Q: What does r²SCAN give for the Ti_Mo–F_Mo pair (with F off-center) in cubic Mo (molybdenum) (space group Im-3m) (supercell of 108 sites, pair distance 2.07 Å, ideal sites 2.73 Å apart, 1 shared host neighbour, F with 3 neighbouring Mo)?
A: The minimum F-Mo distance is 2.19 Å and the off-centre shift of fluorine relative to its lattice site is 1.09 Å.